CsPaO₃ (R3̄), temperature: 300, mass of: Pa, mass: 180.9
functional: Boltzmann equation in the hybrid HSE06, with Pa's mass set to 180.9
average κL at 300 K (HSE06 BTE, one element's mass modified): 2.31 W/m-K
phonon thermal conductivity κph in the best heat-conducting direction at 300 K from HSE06 Boltzmann transport, with the mass of one atomic species altered: 3.04 W/m-K
HSE06 Boltzmann-transport lattice thermal conductivity κl along the poorest-conducting direction at 300 K after mass substitution on one element: 0.86 W/m-K
lattice thermal conductivity anisotropy ratio κ_max/κ_min at 300 K (BTE, HSE06, one element's mass changed): 3.54
mean lattice thermal conductivity κl at 300 K from HSE06 Boltzmann transport, with all elements monoisotopic and one assigned a different mass: 2.31 W/m-K
mean relative phonon linewidth at 300 K (BTE, HSE06, one element's mass changed): 2.70 %

wurtzite CdS (P63mc)
functional: r2SCAN
net spin moment: 0.00 μ_B/atom

Sr₂EuMgSi₂O₈ (P3̄)
functional: r2SCAN
bulk modulus B: 108 GPa

GeClF₂ (I4/mcm)
functional: r2SCAN+rVV10, from the Fermi surface
direction-averaged plasma frequency: 4.19 eV

Ti3B4N (R-3m)
functional: r2SCAN
G-modulus: 214 GPa
Young's modulus E: 506 GPa

ZnAs (Pbca)
functional: r2SCAN+rVV10
ρ_calc: 6.08 g/cm^3
ΔE vs. competing phases: 7 meV/atom
cohesive energy: 2.56 eV per atom

Cu₃Mo₂O₉ (P1̄)
functional: r2SCAN+U
G-modulus: 26 GPa
Young's modulus E: 65 GPa

Sr₃TlGa₄Al₃Ge₁₆ (P4̄3n)
functional: r2SCAN
heat of formation: -0.21 eV per atom

HfVO₃ (R3c), temperature: 300, mass of: Hf, mass: 51.0
functional: Boltzmann equation in r2SCAN+U, with Hf's mass set to 51
mean fractional linewidth ⟨Γ/ω⟩ at T = 300 K from the phonon BTE (r2SCAN+U, one element assigned a different mass): 0.90 %
relative coherence contribution to the lattice thermal conductivity at 300 K (BTE, r2SCAN+U, mass of one element modified): 1.00 %
ratio of four-phonon to total scattering for heat-transporting modes at T = 300 K in an r2SCAN+U BTE calculation with the mass of one atomic species altered: 3.0 %
mean free path above which phonons carry half of the heat at 300 K (Boltzmann transport equation, r²SCAN+U, altered mass for one element): 51.9 nm

half-Heusler MgPtSb
functional: r2SCAN
heat of formation: -0.79 eV per atom

SrLu2H4O2 (I4/mmm)
functional: r2SCAN
G-modulus: 39 GPa
Young's modulus E: 101 GPa

CuOsF₆ (P1̄)
functional: r2SCAN+U
remark: the magnetic order is undecided
maximum local magnetic moment: 1.05 μB
magnetization: 0.00 T
energetic preference for ferromagnetism over the lowest-lying alternative ordering: -1 meV per magnetic atom

TlBaMg₃V₃O₁₂ (C2/c)
functional: r2SCAN
heat of formation: -2.71 eV per atom

FeAl₂(PO₄)₃ (P1̄)
functional: r2SCAN+U
maximum local magnetic moment: 4.00 μB
magnetization: 0.00 T
energetic preference for ferromagnetism over the lowest-lying alternative ordering: -4 meV per magnetic atom

Be₂Si₂C₃ (I4̄m2)
functional: r2SCAN
heat of formation: -0.12 eV per atom

AcTaO4 (Pca21)
functional: r2SCAN
cell volume per atom: 14.3 Å³ per atom

CsTeO3 (I4mm)
functional: r2SCAN
ρ_calc: 5.44 g/cm^3
cohesive energy: 3.62 eV per atom

FeCo4Ga (C2/m)
functional: r2SCAN, at 300 K with vibrations
r2SCAN volume at 300 K including vibrational effects: 11.60 Å³ per atom

InSb₂O₆ (P4₂/mnm)
functional: PBEsol
G-modulus: 67 GPa
Young's modulus E: 178 GPa

CaTe₂ (Pnnm)
functional: r2SCAN
net spin moment: 0.00 μ_B/atom

Cs₂Hf(O₂)F₄ (C2)
functional: r2SCAN+rVV10
cell volume per atom: 19.6 Å³ per atom

MnNi₂Al₃ (P3̄m1)
functional: r2SCAN
net spin moment: 0.00 μ_B/atom

BeB₂O₄ (I4̄2d)
functional: r2SCAN
net spin moment: 0.00 μ_B/atom

RaBa2SrCe3ThAs8 (C2/m), temperature: 300
functional: r2SCAN+rVV10
highest principal lattice thermal conductivity (LTC) at 300 K from an r2SCAN phonon BTE calculation: 4.83 W/m-K
mean κ_lat at 300 K with no phonon–isotope scattering (r2SCAN phonon BTE): 4.40 W/m-K
four-phonon scattering fraction for heat-carrying modes at 300 K from the Boltzmann transport equation with r2SCAN: 6.3 %
mean free path above which phonons carry half of the heat at 300 K (Boltzmann transport, r²SCAN): 39.7 nm
κL along a at 300 K (BTE, r2SCAN): 4.37 W/m-K
BTE-calculated b-direction phonon thermal conductivity κph at 300 K in r2SCAN: 4.26 W/m-K

Sn₇SiO₄ (C2)
functional: r2SCAN
ρ_calc: 5.07 g/cm^3
cohesive energy: 4.33 eV per atom

PbZr2O2 (I4/mmm)
functional: isotropic Eliashberg theory in r2SCAN
superconducting Tc within the isotropic approximation to Eliashberg theory: 2.8 K

Ca₆Ta₇N₁₄ (31̄2̄4) surface (R3̄)
functional: r2SCAN
E_surf: 0.97 J/m²

Ti₉Ge₅Si₂ (I4̄2m), spin-orbit: if heavy
functional: phonons alone in r2SCAN, at 300 K
phonon-limited electrical resistivity at 300 K (r2SCAN, including any spin-orbit correction): 62.58 μΩ·cm
electron mean free path λ at 300 K (r2SCAN, with any SOC correction): 5.2 nm

MgRh₂Se₄ (110) surface (Fd3̄m)
functional: r2SCAN+rVV10
E_surf: 1.12 J/m²

Ta₅VRe₄ (111) surface (P4/mmm)
functional: r2SCAN
E_surf: 3.38 J/m²

MgPtO₃ (001) surface (P2₁/c)
functional: r2SCAN
ionization potential: 5.59 eV

ThMo6Se2S6 (P-1), temperature: 300
functional: r2SCAN
highest principal lattice thermal conductivity (LTC) at 300 K from an r2SCAN phonon BTE calculation: 3.97 W/m-K
mean κ_lat at 300 K with no phonon–isotope scattering (r2SCAN phonon BTE): 3.37 W/m-K
four-phonon scattering fraction for heat-carrying modes at 300 K from the Boltzmann transport equation with r2SCAN: 6.7 %
mean free path above which phonons carry half of the heat at 300 K (Boltzmann transport, r²SCAN): 33.4 nm
κL along a at 300 K (BTE, r2SCAN): 2.94 W/m-K
BTE-calculated b-direction phonon thermal conductivity κph at 300 K in r2SCAN: 3.36 W/m-K